Calculated properties

r2SCAN predicts that Hf₂In₇C (R3̄m) has a density of 8.49 g cm⁻³, a cohesive energy E_c of 3.99 eV atom⁻¹ and a total density of states (TDOS) at E_F of 0.46 per eV per atom.

r2SCAN+D4 predicts that HgGaCl₄ (P1̄) has a density of 4.18 g cm⁻³ and an energy relative to competing phases of -28 meV atom⁻¹.

PBEsol gives Mg2CoH6 (Fm-3m) a density of 2.98 g cm⁻³ and a total density of states (TDOS) at E_F of 0.24 per eV per atom.

r2SCAN gives ZrPd₅ (Cmmm) a density of 10.99 g cm⁻³, an energy relative to competing phases of -15 meV atom⁻¹, a cohesive energy E_c of 4.98 eV atom⁻¹ and a total density of states (TDOS) at E_F of 0.30 per eV per atom.